1. β-Si3N4(0001) with 6.0 NH2 and 6.0 NH per nm², band of the bend of NH bonded to two Si (the lower in wavenumber of 2 such; one mode per cell) at the reacting site before the step N-H* + SiMe2(NMe2)2 → N-SiMe(NMe2)2* + CH4, 1.5 nm² cell: r²SCAN+rVV10 (remark: not checked against measurements; less sure, as it couples to atoms that were held) infrared intensity (per cell, field normal to the surface) 0.1 km/mol